First-principles data

We ran DFT (r2SCAN) on Ga7AlAs8 (F-43m) and found that its mean on site force constant (Ga) is 152 N/m, its mean on site force constant (Al) is 165 N/m and its mean on site force constant (As) is 180 N/m.
We ran DFT (r2SCAN) on monoclinic YAg3Sc2Se6 (#12) and found that its mean on site force constant (Ag) is 18 N/m, its mean on site force constant (Y) is 107 N/m, its mean on site force constant (Sc) is 90 N/m and its mean on site force constant (Se) is 86 N/m.
We ran DFT (r2SCAN) on Ca2ScNbO6 (P21/c) and found that its mean on site force constant (Ca) is 120 N/m, its mean on site force constant (Sc) is 259 N/m, its mean on site force constant (Nb) is 456 N/m and its mean on site force constant (O) is 185 N/m.
We ran DFT (r2SCAN) on tetragonal SrMnSn (#129) and found that its mean on site force constant (Sr) is 60 N/m, its mean on site force constant (Mn) is 72 N/m and its mean on site force constant (Sn) is 92 N/m.
When trigonal Pr2O2Se (#164) is calculated with DFT (r2SCAN), the mean on site force constant (Pr) is 192 N/m, the mean on site force constant (O) is 137 N/m and the mean on site force constant (Se) is 100 N/m.
When monoclinic AgTiTeO6 (#15) is calculated with DFT (r2SCAN), the mean on site force constant (Ag) is 143 N/m, the mean on site force constant (Ti) is 323 N/m, the mean on site force constant (Te) is 685 N/m and the mean on site force constant (O) is 226 N/m.
When Hf7ZrO16 (P-1) is calculated with DFT (r2SCAN), the mean on site force constant (Hf) is 378 N/m, the mean on site force constant (Zr) is 371 N/m and the mean on site force constant (O) is 229 N/m.
When AgPdRhO4 (Imma) is calculated with DFT (r2SCAN), the mean on site force constant (Ag) is 77 N/m, the mean on site force constant (Pd) is 501 N/m, the mean on site force constant (Rh) is 488 N/m and the mean on site force constant (O) is 219 N/m.
We ran r2SCAN+rVV10 on trigonal SrMg2As2 (#164) and found that its mean on site force constant (Sr) is 72 N/m, its mean on site force constant (Mg) is 88 N/m and its mean on site force constant (As) is 111 N/m.
When Sr3GaN3 (P63/m) is calculated with DFT (r2SCAN), the mean on site force constant (Sr) is 108 N/m, the mean on site force constant (Ga) is 269 N/m and the mean on site force constant (N) is 144 N/m.
When cristobalite-type PON (#24) is calculated with DFT (r2SCAN), the mean on site force constant (P) is 897 N/m, the mean on site force constant (O) is 393 N/m and the mean on site force constant (N) is 538 N/m.
We ran DFT (r2SCAN) on MnZrS3 (P21/m) and found that its mean on site force constant (Mn) is 73 N/m, its mean on site force constant (Zr) is 185 N/m and its mean on site force constant (S) is 127 N/m.
We ran DFT (r2SCAN) on perovskite CaZrS3 (Pnma) and found that its mean on site force constant (Ca) is 66 N/m, its mean on site force constant (Zr) is 163 N/m and its mean on site force constant (S) is 108 N/m.
When BaSr2Mn2Si4O14 (C2) is calculated with r2SCAN+U, the mean on site force constant (Ba) is 104 N/m, the mean on site force constant (Sr) is 118 N/m, the mean on site force constant (Mn) is 323 N/m, the mean on site force constant (Si) is 720 N/m and the mean on site force constant (O) is 292 N/m.
When tetragonal KMnP (#129) is calculated with DFT (r2SCAN), the mean on site force constant (K) is 38 N/m, the mean on site force constant (Mn) is 106 N/m and the mean on site force constant (P) is 109 N/m.
We ran DFT (r2SCAN) on ziesite (Cu2V2O7) and found that its mean on site force constant (Cu) is 199 N/m, its mean on site force constant (V) is 740 N/m and its mean on site force constant (O) is 249 N/m.